the aqueous equilibrium [FeBr(H2O)5]²⁺ + Br⁻ ⇌ [FeBr2(H2O)4]⁺ + H2O | PBE0-D3(BJ)/SMD//B3LYP-D4 with no outer waters (remark: the same calculation in ωB97M-V/SMD missed its lab check; the method's mean absolute error on like measurements is 10.0 log units) | log10 of the binding constant at 25 °C 10.4